Calculated properties

With DFT (r2SCAN), we obtain for La4MgAl2 (R-3m) a quadrupole coupling size (Al) of 0.955 MHz and a highest NQR line (Al) of 0.286 MHz.
With DFT (r2SCAN), we obtain for ZrNbAl2 (Pnma) a quadrupole coupling size (Nb) of 17.5 MHz and a highest NQR line (Nb) of 2.90 MHz.
Calculations on Rh5Ga2Ge (Pbam) with DFT (r2SCAN) yield a quadrupole coupling size (Ge) of 30.0 MHz and a highest NQR line (Ge) of 4.95 MHz.
Calculations on Ta2V3Pt (P6_3/mmc) with DFT (r2SCAN) yield a quadrupole coupling size (V) of 3.00 MHz and a highest NQR line (V) of 0.641 MHz.